Calculated properties

Crystal	Symmetry	Functional	Density of states at the Fermi level [per eV per atom]
CoGe4Rh2	#12	r2SCAN meta-GGA	0.36
Ge12Pt4Th	#204	r2SCAN meta-GGA	0.41
CoMg2Y	#2	r2SCAN meta-GGA	0.64
Mg2CrRh5B2	P4/mbm	r2SCAN meta-GGA	0.27
YSc2InO	P4/mmm	r2SCAN meta-GGA	0.72
Bi2La7N2Si	#139	r²SCAN+rVV10	0.75
FeNi9In2	P4/mmm	r2SCAN meta-GGA	0.54
Ag3Au4Ca2	#69	r2SCAN meta-GGA	0.30
Sb2Sc6Zn	#189	r2SCAN meta-GGA	0.53
Li2PtP2	P4/mbm	r2SCAN meta-GGA	0.25
In9Mg3Sr	#12	r2SCAN meta-GGA	0.40
GeInLa4	#15	r2SCAN meta-GGA	0.80